Simulation summary

Sr2PdAl (space group R3m); N12; lowest optical-branch frequency at the BZ center (negative for an imaginary mode): 71.90 cm^-1